Computed values

[r²SCAN] K2LiInF6 (Fm-3m), (100) surface: surface energy = 0.4 J/m2
[GGA-PBEsol] FeAl3Si2 (Pbcn), (100) surface, no spin: surface energy = 1.5 J/m2
[r2SCAN+rVV10] ordered Sr0.5Ca0.5P (10-10) surface (#189): surface energy = 1.1 J/m2
[r²SCAN] Mn3Ti2Si (21-30) surface (#194): surface energy = 2.2 J/m2
[r²SCAN] CaLi2SiSe4 (1 0 0) surface (#121): surface energy = 0.3 J/m2
[r²SCAN] Fe2CeH6 (1 1 1) surface (#65): surface energy = 0.8 J/m2
[r²SCAN] In4Pd15Zr (1 1 2) surface (#123): surface energy = 1.6 J/m2
[r2SCAN+rVV10] Mg2BaP2 (20-21) surface (#164): surface energy = 0.8 J/m2